First-principles data

Ni4SiGe3 (Pm), +2% uniaxial strain along [010]; PET-OMat-S (machine-learned potential); volume 13.3 Å³/atom
InGaSeTe (R3m, #160), -1% biaxial strain in the (0001) plane; SevenNet-0+D3(BJ) (machine-learned potential); volume 28.9 Å³/atom